First-principles data

Al3InCu2 in Fmm2
functional: PET-OMat-S (machine-learned potential)
remark: without LO-TO splitting
highest zone-center phonon: 273 cm⁻¹

TaTiGe2 in Amm2
functional: PET-OMat-S (machine-learned potential)
remark: doubtful; without LO-TO splitting
highest zone-center phonon: 309 cm⁻¹

Cu5W in P6322
functional: EAM (force field)
remark: without LO-TO splitting
highest zone-center phonon: 264 cm⁻¹

Sb4S3Se3 in Pm
functional: PET-MAD-S 1.6+D3(BJ) (machine-learned potential)
remark: without LO-TO splitting
highest zone-center phonon: 317 cm⁻¹

TaYO4 in I-4m2
functional: GGA-PBE
remark: without LO-TO splitting
highest zone-center phonon: 690 cm⁻¹
lab value: TaYO4 (M fergusonite (monoclinic)): highest zone-centre phonon = 825 cm⁻¹ (Raman-active modes only, Raman spectroscopy)

Al3ZnC3 in R3m
functional: GGA-PBEsol
remark: without LO-TO splitting
highest zone-center phonon: 705 cm⁻¹

Al5PAs3Sb in R3m
functional: GGA-PBE
remark: without LO-TO splitting
highest zone-center phonon: 419 cm⁻¹

Ni2GaAs in Pmn21
functional: PET-OMat-S (machine-learned potential)
remark: without LO-TO splitting
highest zone-center phonon: 269 cm⁻¹

NbTiO4 in P-421m
functional: MACE-MPA-0 (machine-learned potential)
remark: without LO-TO splitting
highest zone-center phonon: 581 cm⁻¹

TiZrGe2Si2 in F222
functional: PET-OMat-S (machine-learned potential)
remark: without LO-TO splitting
highest zone-center phonon: 306 cm⁻¹

Ti2PBr in P-6m2
functional: SevenNet-l3i5 (machine-learned potential)
remark: without LO-TO splitting
highest zone-center phonon: 465 cm⁻¹

Mn2CaPAs in P3m1
functional: MACE-MPA-0 (machine-learned potential)
remark: without LO-TO splitting
highest zone-center phonon: 328 cm⁻¹

In2GaSb3 in Imm2
functional: PBE+D3
remark: without LO-TO splitting
highest zone-center phonon: 224 cm⁻¹

Au2Cs2Br3Cl3 in Fmm2
functional: GGA-PBE
remark: without LO-TO splitting
highest zone-center phonon: 316 cm⁻¹

MoWVSi6 in Fmm2
functional: PET-MAD-S 1.6 (machine-learned potential)
remark: without LO-TO splitting
highest zone-center phonon: 454 cm⁻¹

InGa2As2Sb in P3m1
functional: GGA-PBEsol
remark: without LO-TO splitting
highest zone-center phonon: 252 cm⁻¹